r2SCAN+rVV10 run on step-and-terrace 4H-SiC(000-1) surface, H-covered, with a step height of one bilayer, reaction Al(CH3)3(g) + H* → Al(CH3)2* + CH4(g) (exchange with a surface group; the two bonds swap partners) at a surface Si atom at a step's edge, 2.62 nm² supercell finished: r(Al-Si), bond formed, in the product geometry = 2.46 Å
harmonic transition-state theory on optB88-vdW//rev-vdW-DF2 run on the reaction RhCl(CO)2* → Rh(CO)2* + Cl* on Rh(111) precovered with 11.9 H per nm², 1.01 nm² cell (remark: the same calculation in rev-vdW-DF2 missed its lab check on clean surfaces' barriers; may be too fast, as any rise to the separated fragments isn't counted) finished: 200 °C forward rate constant, log10(k/s⁻¹) = 9.7, 300 °C forward rate constant, log10(k/s⁻¹) = 10.3, 400 °C forward rate constant, log10(k/s⁻¹) = 10.8, decadic logarithm of the reactive sticking coefficient at 300 °C in the absence of blocking by the layer = 0.0
RPBE run on a single Mo adatom on Co(0001) with Mn in a quarter of its top layer (remark: the same calculation in r2SCAN+rVV10 missed its lab check on metal adatoms; the added element's arrangement is assumed) finished: energy change on adsorbing an isolated atom on the surface (negative if bound) = -4.084 eV
rev-vdW-DF2 run on fluorinated α-Al2O3(0001), with 15.3 bridging F per nm², band of the antisymmetric Al-F stretch of F bonded to two Al (mixed with the skeletal bend at Al bonded to three F and three O; the higher in wavenumber of 2 such; one mode per cell), 1.4 nm² cell finished: average interatomic distance in the bonds that stretch = 1.820 Å